Computed values

Crystal, Space group, System, Method, Result
Li2PbHfF8, I-4, "gap: HSE06, wavelength: 589, thickness: 500", HSE06 (with r2SCAN's spin-orbit coupling added), calculated E_g (with SOC) 6.58 eV; calculated difference between the minimum direct and fundamental band gaps including spin–orbit coupling 0.05 eV
As2Sc3Se, #59, spin-orbit: if heavy, DFT-r2SCAN, "line resistivity at 8 nm linewidth and 300 K (square cross-section, r2SCAN with any spin-orbit coupling correction) 35.9 μΩ cm"
CuGa2O4, #141, -, r2SCAN+U, lowest optical phonon frequency ω_opt(Γ) -35 cm-1
Fe2O5Sr3, #71, -, "HSE06, on the structure from r2SCAN+U", high-frequency dielectric constant 4.39
Cu2S2Se2SiZn, #5, "temperature: 300, mass of: S, mass: 79.0", "Boltzmann equation in r2SCAN, with S's mass set to 79", "average lattice thermal conductivity at 300 K (BTE, r2SCAN) with the atomic mass of one element changed 5.47 W/(m·K); largest eigenvalue of κ_lat (r2SCAN, phonon BTE, T = 300 K, one element's mass altered) 5.62 W/(m·K); lattice thermal conductivity along the least conductive direction at 300 K (BTE, r2SCAN, one element's atomic mass modified) 5.29 W/(m·K); r2SCAN-BTE phonon thermal conductivity anisotropy factor (highest/lowest direction) at 300 K after changing the atomic mass of one element 1.06; isotopically pure average lattice thermal conductivity at 300 K (r2SCAN, BTE, one element's mass changed) 5.52 W/(m·K); average phonon linewidth-to-frequency ratio at 300 K from the r2SCAN Boltzmann transport equation with the mass of one element modified 2.15 %"
GeNiV6, #200, -, DFT-r2SCAN, incompressibility 200 GPa
ZnGaAsS, R3m, -, phonons at Γ and the response to a field (r2SCAN), static dielectric constant ε_s (AMSET input) 11.0; effective polar optical phonon energy ħω_po 38 meV
Br3La4P2, #164, -, vdW-DF-cx, theoretical density 5.37 g/cm³; E_hull (compound itself excluded from the hull) 7 meV/atom; total density of states (TDOS) at E_F 0.44 per eV per atom
(100)-oriented NiSb4SnZr10 surface, #97, spin polarisation off, DFT-r2SCAN, electron work function 4.00 eV
CeIrSi3, #107, -, DFT-r2SCAN, heat of formation -0.89 eV per atom
GaSiTe3, #162, -, r2SCAN+rVV10, calculated smallest valence-to-conduction band separation at the same k-point 0.53 eV
NiS4Ta2, #164, -, r2SCAN+rVV10, average volume per atom 16.5 Å^3/atom